{"formula": "diamond cubic Si", "case": "S(Si)-In(Si) associate, spin magnetic moments of 0 and 1 μB in charge states +1 and 0, respectively", "xc": "r²SCAN", "remark": "this method missed its lab check", "(+/0) donor level above the valence band [eV]": 0.62, "(+/0) donor level below the conduction band [eV]": 0.15}